crystal; symmetry; system; theory; result
LaYO₃; R32; (10-10) surface plane, thickness t = 5.2 Å; r²SCAN+D3(BJ)-ATM; electron affinity 1.50 eV
MgH4ZnO4; P2/m; sheet, 2 layers; HSE06@PBE; ionization potential 5.48 eV
Bi2Te3; R-3m; sheet, 1 layer; PBE+D3; cleavage energy 0.35 J/m2
AgRu; P-6m2; (11-20) surface, 6.7 Å film; DFT (r2SCAN); theoretical band gap 0.00 eV
WGeSi; I4mm; Sb_Ge, 1 of 9 replaced; DFT (PBEsol); substitution energy 1.53 eV
MgZnHf₄N₆I₂; I4/mmm; -; PW91; formation energy -1.34 eV/atom
ZrTiN; Cmmm; -; DFT (PBEsol); volume 13.8 Å³/atom
ZrMoP; P-62m; (10-10) surface plane, thickness t = 11.9 Å; DFT (PBEsol); work function 3.78 eV